Calculated properties

PBEsol predicts that SbSe3 (P4/mmm) has a density of 6.311 g/cm³, a mean distance to the nearest neighbour of 2.811 Å, a lattice constant a of 2.889 Å, a lattice constant c of 11.31 Å and a mean distance from the Sb site to its 6 nearest neighbours of 2.879 Å.
PBEsol gives LuGaO3 (P3m1) a density of 8.145 g/cm³, a shortest distance from Ga to its first shell of neighbours of 1.842 Å and a longest distance from Ga to its first shell of neighbours of 1.937 Å. In the lab, LuGaO3 (phase not stated) shows a density of 8.8 g/cm³.
PBE predicts that LiZnP (F-43m) (+2% biaxial strain in the (001) plane) has a density of 3.522 g/cm³, a mean distance to the nearest neighbour of 2.511 Å, a shortest distance from Zn to its first shell of neighbours of 2.511 Å and a longest distance from Zn to its first shell of neighbours of 2.511 Å.
PBE predicts that ZrWC2 (R-3m) has a density of 10.74 g/cm³, a mean distance to the nearest neighbour of 2.236 Å, a lattice constant a of 3.195 Å, a lattice constant c of 15.69 Å and a mean distance from the W site to its 6 nearest neighbours of 2.209 Å.
PBEsol gives AlNbO4 (P21) a density of 5.208 g/cm³, a mean distance to the nearest neighbour of 1.902 Å, a lattice constant a of 4.890 Å, a lattice constant b of 4.722 Å, a lattice constant c of 5.119 Å and a β of the conventional cell of 97.28 °.
PBEsol predicts that MgGeP2 (Pna21) has a density of 2.998 g/cm³, a mean distance to the nearest neighbour of 2.369 Å, a lattice constant a of 6.727 Å, a lattice constant b of 8.104 Å, a lattice constant c of 6.458 Å and a mean distance from the P site to its 4 nearest neighbours of 2.432 Å. In experiments on MgGeP2 (sphalerite, F-43m), the density is 2.92 g/cm³ (298 K, X-ray).
PBE gives LaYTi2O6 (P-3m1) a density of 5.097 g/cm³, a mean distance to the nearest neighbour of 2.057 Å, a lattice constant a of 3.637 Å, a lattice constant c of 11.93 Å and a mean distance from the Ti site to its 5 nearest neighbours of 2.041 Å.
PBEsol gives HfTi3Si4 (Pmmm) a density of 6.046 g/cm³, a mean distance to the nearest neighbour of 2.632 Å, a lattice constant a of 3.687 Å, a lattice constant b of 4.246 Å, a lattice constant c of 7.623 Å and a mean distance from the Hf site to its 12 nearest neighbours of 2.797 Å.
PBE gives InB3Al2N6 (P3m1) a density of 4.349 g/cm³, a mean distance to the nearest neighbour of 1.671 Å, a lattice constant a of 2.932 Å, a lattice constant c of 14.63 Å and a mean distance from the B site to its 4 nearest neighbours of 1.707 Å.
r2SCAN predicts that In2AlN3 (I-4m2) has a density of 6.037 g/cm³, a mean distance to the nearest neighbour of 2.039 Å, a lattice constant a of 3.371 Å, a lattice constant c of 14.46 Å and a mean distance from the N site to its 4 nearest neighbours of 2.077 Å.
PBE+D3(BJ) predicts that PTaC2 (P3m1) has a density of 7.533 g/cm³, a mean distance to the nearest neighbour of 1.941 Å, a lattice constant a of 3.109 Å, a lattice constant c of 18.64 Å and a mean distance from the P site to its first shell of neighbours of 1.878 Å.
rev-vdW-DF2 gives SnWSe4 (P2/m) a density of 7.136 g/cm³, a mean distance to the nearest neighbour of 2.580 Å, a lattice constant a of 5.799 Å, a lattice constant b of 3.586 Å, a lattice constant c of 6.929 Å and a β of the conventional cell of 93.11 °.
LDA gives HfSiO4 (Cmmm) a density of 7.555 g/cm³, a mean distance to the nearest neighbour of 1.836 Å, a lattice constant a of 6.294 Å, a lattice constant b of 6.456 Å and a lattice constant c of 2.927 Å. Experiment gives HfSiO4 (hafnon, I41/amd) a density of 6.97 g/cm³ (calculated from X-ray cell, synthetic).
PBE gives RbKCa2F6 (Fm-3m) a density of 2.919 g/cm³, a mean distance to the nearest neighbour of 2.432 Å, a lattice constant a of 8.985 Å and a mean distance from the Ca site to its 6 nearest neighbours of 2.246 Å.
PBEsol predicts that Fe2GeS4 (Fd-3m) ((001) biaxial strain, ε = -0.8%) has a density of 4.702 g/cm³, a mean distance to the nearest neighbour of 2.257 Å, a shortest distance from S to its first shell of neighbours of 2.238 Å, a longest distance from S to its first shell of neighbours of 2.374 Å and a strain normal to the (001) plane of 0.765 %.
r2SCAN gives tetragonal CaTiO3 a density of 4.014 g/cm³, a mean distance to the nearest neighbour of 2.046 Å, a lattice constant a of 5.372 Å, a lattice constant c of 7.794 Å and a shortest distance from Ti to another atom of 1.948 Å. As measured, it has a = 5.498, c = 7.783 Å (tetragonal, high-temperature phase, between 1498 and 1634 K). As measured, CaTiO3 (perovskite, Pnma) has a density of 4 g/cm³ (approximate).
PBEsol predicts that TiFeSb (F-43m) has a density of 7.397 g/cm³, a mean distance to the nearest neighbour of 2.543 Å, a lattice constant a of 5.872 Å and a mean distance from the Fe site to its 8 nearest neighbours of 2.543 Å.
PBE gives ZrWN (P3m1) a density of 11.34 g/cm³, a mean distance to the nearest neighbour of 2.177 Å, a lattice constant a of 3.163 Å, a lattice constant c of 4.886 Å and a mean distance from the N site to its 6 nearest neighbours of 2.194 Å.
PBE+D3(BJ) gives NbMoS4 (P-6m2) a density of 4.897 g/cm³, a mean distance to the nearest neighbour of 2.432 Å, a lattice constant a of 3.224 Å, a lattice constant c of 11.95 Å and a mean distance from the Nb site to its 6 nearest neighbours of 2.448 Å.
r2SCAN predicts that MgZnSc4O8 (F-43m) (-1.2% uniaxial strain along [001]) has a density of 3.949 g/cm³, a mean distance to the nearest neighbour of 2.046 Å, a shortest distance from Sc to its first shell of neighbours of 2.103 Å, a longest distance from Sc to its first shell of neighbours of 2.122 Å and a mean transverse strain of 0.404 %.
r2SCAN+rVV10 predicts that GeSnC2 (R3m) has a density of 6.481 g/cm³, a mean distance to the nearest neighbour of 2.027 Å, a lattice constant a of 3.357 Å, a lattice constant c of 16.96 Å and a mean distance from the Sn site to its 3 nearest neighbours of 2.101 Å.
PBE gives Sn2SSe (R-3m) a density of 5.481 g/cm³, a mean distance to the nearest neighbour of 2.958 Å, a lattice constant a of 4.212 Å, a lattice constant c of 20.61 Å and a mean distance from the Sn site to its 6 nearest neighbours of 2.978 Å.
PBE predicts that ZB InAs ((001) biaxial strain, ε = -2.4%) has a density of 5.443 g/cm³, a mean distance to the nearest neighbour of 2.660 Å, a shortest distance from As to its first shell of neighbours of 2.660 Å, a longest distance from As to its first shell of neighbours of 2.660 Å and a strain normal to the (001) plane of 2.498 %. When unstrained InAs (F-43m) is measured, the density is 5.66 g/cm³ (given as specific gravity).
PBE gives Ta2TiC3 (P-3m1) a density of 11.31 g/cm³, a mean distance to the nearest neighbour of 2.212 Å, a lattice constant a of 3.141 Å, a lattice constant c of 7.660 Å and a mean distance from the Ti site to its 6 nearest neighbours of 2.202 Å.
PBE gives NiAs-type MoN (P63/mmc) a density of 9.059 g/cm³, a mean distance to the nearest neighbour of 2.179 Å, a lattice constant a of 2.861 Å, a lattice constant c of 5.687 Å and a mean distance from the Mo site to its 6 nearest neighbours of 2.179 Å. In the lab, MoN (hexagonal) shows a density of 9.2 g/cm³ (298 K).
rVV10 gives Sn3MgO4 (P4mm) a density of 5.034 g/cm³, a mean distance to the nearest neighbour of 2.166 Å, a lattice constant a of 3.907 Å, a lattice constant c of 9.603 Å and a mean distance from the Mg site to its 4 nearest neighbours of 2.004 Å.
PBEsol gives Hf4Cr3N7 (C2/m) a density of 11.12 g/cm³, a mean distance to the nearest neighbour of 2.120 Å, a lattice constant a of 9.616 Å, a lattice constant b of 4.389 Å, a lattice constant c of 6.925 Å and a β of the conventional cell of 98.44 °.
PBE gives ZrSi3O8 (P3m1) a density of 2.078 g/cm³, a mean distance to the nearest neighbour of 1.648 Å, a lattice constant a of 5.469 Å, a lattice constant c of 9.364 Å and a mean distance from the Zr site to its 4 nearest neighbours of 1.929 Å.
PBE gives ZrSiSe4 (Cmmm) a density of 5.013 g/cm³, a mean distance to the nearest neighbour of 2.528 Å, a lattice constant a of 8.740 Å, a lattice constant b of 8.947 Å, a lattice constant c of 3.687 Å and a mean distance from the Se site to its first shell of neighbours of 2.498 Å.
PBEsol gives HfGeSiO6 (P2) a density of 3.844 g/cm³, a mean distance to the nearest neighbour of 1.695 Å, a lattice constant a of 5.327 Å, a lattice constant b of 6.098 Å, a lattice constant c of 5.616 Å and a β of the conventional cell of 117.3 °.
PBE gives In4AsN3 (P-43m) a density of 6.304 g/cm³, a mean distance to the nearest neighbour of 2.283 Å, a lattice constant a of 5.334 Å and a mean distance from the N site to its 4 nearest neighbours of 2.249 Å.
PBEsol gives B2SbN (P-4m2) a density of 5.551 g/cm³, a mean distance to the nearest neighbour of 1.864 Å, a lattice constant a of 2.710 Å, a lattice constant c of 6.410 Å and a mean distance from the Sb site to its 4 nearest neighbours of 2.710 Å.